Calculations on DyHI2 in P6_3/mmc, #194 with r²SCAN+rVV10 yield an E_form of -1.39 eV atom⁻¹.
Calculations on La8Ga7RhO24 in P-1, #2 with HSE06 yield an E_form of -2.74 eV atom⁻¹.
Calculations on Sc2Si in I4/mcm with r²SCAN yield an E_form of -0.60 eV atom⁻¹.
Calculations on Zr5Ge2C3 in R-3m, #166 with r²SCAN yield an E_form of -0.94 eV atom⁻¹.
With r²SCAN+rVV10, we obtain for C5H8O4 in P2_1/c, #14 an E_form of -0.53 eV atom⁻¹.
With r²SCAN, we obtain for Mn2Ni5Si in P4/mmm, #123 an E_form of -0.32 eV atom⁻¹.
Calculations on AgAl2 in I4/mcm, #140 with r²SCAN yield an E_form of 0.10 eV atom⁻¹.
Calculations on MgGa36N36 in P3m1, #156 (spin-restricted) with r²SCAN yield an E_form of -0.56 eV atom⁻¹.
With r²SCAN, we obtain for Sc3Si in Pm-3m, #221 an E_form of -0.39 eV atom⁻¹.
With r²SCAN, we obtain for SnGe3O8 in P3_221, #154 an E_form of -1.69 eV atom⁻¹.
Calculations on lutetium orthoaluminate perovskite with r²SCAN+D4 yield an E_form of -3.67 eV atom⁻¹.
Calculations on WIr2Zn in P4/mmm, #123 with r²SCAN yield an E_form of -0.34 eV atom⁻¹.